| compound | symmetry | functional | result |
|---|---|---|---|
| FeCo2Ni5 | P2/m, #10 | DFT-LDA | density of states within about 0.4 eV of the Fermi energy 1.285 states/eV per atom; DOS spin polarization near EF -51.62 %; maximum local spin moment 2.541 μ_B |
| ScPdNiIn | F-43m, #216 | MACE-MPA-0 (machine-learned potential) | incompressibility 107 GPa |
| ScZrRuRh | F-43m | GGA-PBEsol | E_form -0.79 eV per atom |
| La6Te4SO | C2/m, #12 | r2SCAN meta-GGA | lattice constant a 23.50 Å; lattice constant b 4.266 Å; length of lattice vector c 7.421 Å; volumetric mass density 6.538 g/cm3; average distance from each atom to its closest neighbor 2.983 Å; lattice angle β of the conventional cell 108.2 ° |